Calculated properties

Crystal, Space group, Method, Result, lab value
rhombohedral ClNi2Po2, R-3m, "phonons alone in PBEsol, at 300 K", 300 K mean free path of conduction electrons 7.3 nm, -
Zr2CO, R-3m, r²SCAN, "phonon-limited resistivity at 300 K along the most conductive direction (r2SCAN) 13.00 μΩ·cm; resistivity anisotropy ρ_max/ρ_min (r2SCAN) 3.35; Ziman resistivity ρe-ph at T = 77 K (r²SCAN) 1.43 μΩ·cm; temperature coefficient of resistivity (TCR) due to electron-phonon scattering at 300 K, calculated with r2SCAN 0.424 % per K; τ_Drude (300 K, r2SCAN) 8.4 fs; unscreened plasma frequency ωp from the r²SCAN functional 5.85 eV", -
LuYCd2, Fm-3m, r²SCAN, formation enthalpy -0.36 eV per atom, -
Sr2HfZrO6, P21/c, G0W0@r2SCAN, minimum direct band gap Eg (G0W0 on r2SCAN) 6.17 eV, -
C49 HfSi2, Cmcm, r²SCAN, width of the hyperbolic energy window 0.00 eV; chroma 1; L* value 78; colour coordinate a* -1; b* (yellowness/blueness) 1; lowest of the three principal plasma energies 2.70 eV, -
Zr3Al, Pm-3m, isotropic Eliashberg theory in PBEsol, superconducting transition temperature from isotropic Eliashberg theory 0.4 K, superconducting temperature 0.73 K
hexagonal B4CTc3, P-6m2, LDA, attenuation length at a wavelength of 58.4 nm from time-dependent DFT 5.1 nm; reflectivity at 30.4 nm (TDDFT) 0.56 %; reflectivity at 58.4 nm (TDDFT) 40.4 %, -
ZnIn2GeO6, R3, r²SCAN, volume per atom 11.1 Å^3/atom, -